First-principles data

Compound	Space group	Method	Mean electron effective mass [electron masses]
trigonal O$_{6}$RuSrV	P3, No. 143	r2SCAN meta-GGA	26.00
monoclinic AgGaO$_{7}$P$_{2}$	P2$_{1}$/c, No. 14	r2SCAN meta-GGA	0.51
superhydrous phase B (H$_{4}$Mg$_{10}$O$_{18}$Si$_{3}$)	Pnnm, No. 58	r2SCAN meta-GGA	0.41
monoclinic K$_{2}$O$_{4}$PmTb	P2/m, No. 10	r2SCAN meta-GGA	0.72
triclinic Br$_{6}$KLi$_{2}$Mn	P$\bar{1}$, No. 2	r2SCAN+U+rVV10	27.00
glaserite-type K$_{3}$O$_{8}$V$_{2}$Yb	-	r2SCAN meta-GGA	48.00
SrAlF5	C2/c	r2SCAN meta-GGA	0.57
triclinic Li$_{6}$O$_{7}$Pd$_{2}$	P$\bar{1}$, No. 2	r2SCAN meta-GGA	3.70